First-principles data

r²SCAN run on Rh3Co2 (R-3m) finished: average energy of a set of vacancies = 1.80 eV
r²SCAN run on ZnNb5Sb2 (I4/mcm) finished: average energy of a set of vacancies = 1.42 eV